Crystal	Space group	System	Functional	Remark	Overall ΔE per removed atom [eV]
HfF4(100) facet	-	reaction Hf* + 4 F* + 4 Sn(acac)2(g) → Hf vacancy + Hf(acac)4(g) + 4 SnF(acac)(g) at a top Hf atom (originally bonded to 6 F), periodic surface cell, 1.52 nm² in area	ωB97M-V//r²SCAN+rVV10	r2SCAN+rVV10 missed its lab check on which materials etch	2.65
periodic bulk crystal of NiCl2	R-3m	etch reaction NiCl2(s) + 2 HI(g) → NiI2(g) + 2 HCl(g)	RPBE//r²SCAN+rVV10	only r2SCAN+rVV10 has a lab check's verdict	0.32
InF3(01-12)	-	reaction In* + 3 F* + 2 CO(g) → In vacancy + InF3(CO)2(g) at a top In atom (originally bonded to 6 F), 1.17 nm² cell	ωB97M-V//r²SCAN+rVV10	not checked against measurements	4.00
bulk AlF3	R-3c	etch reaction AlF3(s) + 3 H2(g) → AlH3(g) + 3 HF(g)	r²SCAN+rVV10	-	8.78